Calculated properties

Q: What does LDA (VWN) give for Hg2TeSe (space group Pmn21, #31) (remark: doubtful: it includes the strain energy of another functional's geometry)?
A: The ΔE_mix vs. Pnma HgSe and Pnma HgTe is 8.574 meV per atom.